DFT results

## Al on Zn's site with added H near the interface of amorphous HfO2 on amorphous InGaZn4O7, 0.1 Å into the amorphous InGaZn4O7 from interface 1
HSE06 hybrid DFT results
remark: one site in one model; not checked against measurements
defect passivation energy, H2 molecule reference, mid-gap Fermi level of amorphous InGaZn4O7 (negative = energy released): -1.81 eV

## bare Cu(111) substrate, ordered monolayer of the phosphonic acid C12H11O3P (R-PO(OH)2 → RPO3H* + ½ H2, R = biphenyl-4-yl), 3.64 molecules per square nanometre, with 1 in the computational cell
BEEF-vdW on rev-vdW-DF2 geometries results
remark: not checked against measurements
ΔE_rxn per molecule (vs uncoated surface + gas, negative if favourable): -1.40 eV
substrate workfunction (WF) before SAM deposition: 4.99 eV